RuAl₂B₆ (R3̄m), R-3m order with 58% unlike pairs
functional: PET-OMAD-S (machine-learned potential)
energy difference ΔE with respect to the R3̄m arrangement having 67% dissimilar-atom pairs: 22.19 meV atom⁻¹